Simulation summary

Within PBEsol on r²SCAN+rVV10 geometries, a free-standing (111) slab of polar orthorhombic (Pca21) ZrO₂ with 2 cation layers (polarization along c, 1 OH⁻ adsorbed on the positive surface and 1 H⁺ on the negative surface per 46 Å² cell) (remark: not checked against measurements) is found to have a surface energy per unit area (mean of both faces, relative to the crystal and free H2O at 0 K) of 0.93 J m⁻², a relative energy ΔE taking the bulk m-phase (P21/c) and isolated H₂O at 0 K as zero of 717.9 meV per cation, a parent-crystal ΔE vs. bulk monoclinic (P21/c) of 52.3 meV per cation and a H₂O adsorption energy per pair of charges placed on the faces, relative to the clean slab (negative if exothermic) of -1.362 eV.
Within ωB97X-D3(BJ), gaseous SnH3(OiPr)⁻ (doublet, anion of: trihydrido(isopropoxo)tin) is found to have a Hirshfeld charge q(Sn) of 0.04 e, a least positive Hirshfeld partial charge on a single terminal hydrogen at the tin center of -0.20 e, a highest Hirshfeld atomic charge of a terminal hydrogen bound to the central tin of -0.15 e, a Hirshfeld partial charge of the isopropoxo ligand of -0.52 e, a Hirshfeld spin population ρ_spin(Sn) of 0.60 and a minimum Hirshfeld spin population ρ_s among H atoms bonded only to the central Sn of 0.01.